Computed values

We ran DFT-LDA on AlB2-type NbB2 and found that its volume is 9.0 Å^3/atom.

We ran r²SCAN on ZrPt2Ga in P6_3/mmc and found that its volume is 17.2 Å^3/atom.

When KBiTi2O6 in P4mm is calculated with PBE0 (remark: doubtful: it relaxed to a cell whose proportions differ from the given one's by over 8%), the volume is 13.4 Å^3/atom.

When ZrHf2CN2 in Imm2 is calculated with r2SCAN+rVV10, the volume is 12.0 Å^3/atom.